| compound | symmetry | system | theory | remark | result |
|---|---|---|---|---|---|
| La-Pd-In compound LaPdIn4 | P21/m, no. 11 | Cd incorporated on the In sublattice (6-fold site), 1/16 substitution | r2SCAN+D3(BJ) | - | substitution energy 0.15 eV |
| yttrium copper arsenide (YCuAs2) | C2/m, no. 12 | Si incorporated on the As sublattice (4-fold site), 1/16 substitution | HSE06 | doubtful: the cells may differ in a second way, such as a distortion that only some of them made, so their differences needn't come from the stated change | substitution energy 1.36 eV |
| KMnCl3 (potassium manganese chloride) | P21/m, no. 11 | - | HISS | not the ground state; doubtful | hole mass (harmonic mean over directions) 1.327 m_e |
| titanium nickel nitride (Ti6Ni2N) | C2/m, no. 12 | (100) face, 15.1 Å thick film | r2SCAN | - | density of states within about 0.2 eV of the Fermi level 1.029 states/eV per atom |